GGA-PBEsol predicts that the band of the symmetric C-H stretch of CH3 bonded to N (mixed with the C-H stretch of CH2 bonded to C and N; one mode per cell) at the reacting site before the step N-Hf(NH2)(NEtMe)2* + NH3 → N-Hf(NH2)2(NEtMe)* + HNEtMe (earlier: Hf(NEtMe)4 binds at N-H and loses NEtMe as HNEtMe, then NH3 replaces the grafted group's NEtMe with NH2, releasing HNEtMe) on β-Si3N4(0001) with surface densities of 6.0 nm⁻² for NH2 and 6.0 nm⁻² for NH (slab model with a cell area of 1.5 nm²) (remark: not checked against measurements; rough, from few k-points) has an infrared intensity per cell, sum of the two in-plane polarizations of 2.2 km/mol.